Formula, Space group, Functional, Remark, Energy relative to the composition-weighted average of BaRu2O6 and BaFe2O6 in their P-31m forms [meV atom⁻¹]
BaFeRuO6, P312, WC, doubtful: it includes the strain energy of another functional's geometry, -17.03